## ordered Sn0.5Ge0.125Si0.375 (space group Pmm2)
SCAN results
calculated energy gap between occupied and unoccupied states: 0.128 eV

## SrPbTi2O6 (space group I-42m)
PBEsol results
E_form: -2.84 eV/atom

## Li2GaInO4 (space group C2221)
HSE06 results
calculated band-gap energy: 3.87 eV

## ordered Sc0.5In0.5N (space group P4/mmm), neutral nitrogen vacancy defect (next to 2 In and 4 Sc), 32 atoms per supercell
PBE results
calculated energy gap between occupied and unoccupied states: 0.000 eV

## CdPtY, slab model of the (110) surface, ~8 Å thick, outermost Cd replaced by Hg
LDA results
calculated band-gap energy: 0.00 eV

## CeCu2SiGe (space group I4mm), (100) surface, 4.1 Å film
PBE+D3 results
workfunction: 3.90 eV

## ordered SnGe0.5Si1.5N4 (space group Imm2), neutral fluorine in an interstitial position, 28 atoms per supercell
PBE results
maximum host-atom displacement: 0.155 Å

## GePbSSe (space group Pmn21), (100) surface, film 4.1 angstroms in thickness
PBEsol results
ionisation energy: 4.76 eV

## ordered AlP0.8As0.2 (space group I-4), (100) surface, film 4.4 angstroms in thickness
PBE results
ionisation energy: 5.48 eV

## BaBiPd2Sb (space group Pmm2), neutral native bismuth interstitial, 30-atom simulation cell, with respect to the elemental phases
PET-OMat-S (machine-learned potential) results
defect formation enthalpy ΔHf: 2.02 eV

## ordered Mg1.5CdZn0.5BeS4 (space group P2)
PBEsol results
remark: doubtful
hole effective mass mh* harmonically averaged over directions: 0.567 m_0

## wurtzite CdS, (11-20) surface, film 4.1 angstroms in thickness
HSE06@PBE results
ionisation energy: 6.85 eV
experiment: CdS (P63mc): ionisation energy 7.21 eV